Calculated properties

PtPdGeSi (space group P21/m), on the lattice of PtNiGeSi
functional: GGA-PBE
density of states within about 0.2 eV of the Fermi level: 0.261 states/eV per atom

Ir3Cu5 (space group Cmm2), lattice fixed to that of Ir3Co5
functional: GGA-PBE
density of states within about 0.2 eV of the Fermi level: 0.677 states/eV per atom